Simulation summary

tetragonal P42/nmc ZrO2, epitaxially strained to the (101) plane of the polar phase at +1% biaxial strain, in its own lowest-energy orientation
functional: r2SCAN+rVV10
average Born effective charge of Zr: 5.43 e
average Born effective charge of O: -2.72 e